Computed values

Q: What does r2SCAN+rVV10 give for C2H3CuN4S (space group P21/c)?
A: The electron mass (along b) is 4.1 m_e and the electron mass (at 11° from c) is 22 m_e.

Task: estimate the r2SCAN+U result for SrMoAsO6 (space group P312).
Answer: electron mass (in the ab plane) 4.3 m_e and electron mass (along c) 40 m_e

Task: estimate the r2SCAN result for Cs2Mo7O22 (space group C2/c).
Answer: electron mass (along b) 3.1 m_e and electron mass (at 17° from the normal to the bc plane) 9.1 m_e

Task: estimate the r2SCAN result for SrBiCuS3 (space group Cmcm).
Answer: electron mass (along c) 0.15 m_e, electron mass (along a) 4.0 m_e and electron mass (along b) 6.9 m_e

Q: What does r2SCAN give for Ba8Bi4O17 (space group Cm)?
A: The electron mass (at 5° from c) is 0.77 m_e, the electron mass (along b) is 3.3 m_e and the electron mass (at 5° from the normal to the bc plane) is 7.7 m_e.

Task: estimate the r2SCAN result for RbCoUN3 (space group P21/m).
Answer: electron mass (along b) 6.8 m_e and electron mass (at 2° from [101]) 8.3 m_e

Task: estimate the r2SCAN result for K2NiF4-type C2S.
Answer: electron mass (in the ab plane) 0.59 m_e and electron mass (along c) 0.77 m_e

Task: estimate the r2SCAN+rVV10 result for caesium thiocyanate (CsSCN) (space group Pnma).
Answer: electron mass (along a) 0.70 m_e, electron mass (along c) 0.80 m_e and electron mass (along b) 4.2 m_e

Q: What does r2SCAN give for BiMg2VO6 (space group Pnma)?
A: The electron mass (along b) is 1.2 m_e, the electron mass (along c) is 4.1 m_e and the electron mass (along a) is 12 m_e.

Q: What does r2SCAN+rVV10 give for SrZn2Br6 (space group C2/c)?
A: The electron mass (at 15° from the normal to the bc plane) is 0.36 m_e, the electron mass (at 15° from c) is 0.41 m_e and the electron mass (along b) is 0.44 m_e.

Q: What does r2SCAN give for CsPbGaF6 (space group P312)?
A: The electron mass (in the ab plane) is 1.4 m_e and the electron mass (along c) is 0.87 m_e.

Q: What does r2SCAN+rVV10 give for KCrP2Se5S2 (space group C2)?
A: The electron mass (along b) is 2.1 m_e, the electron mass (at 9° from [10−1]) is 22 m_e and the electron mass (at 8° from [101]) is 26 m_e.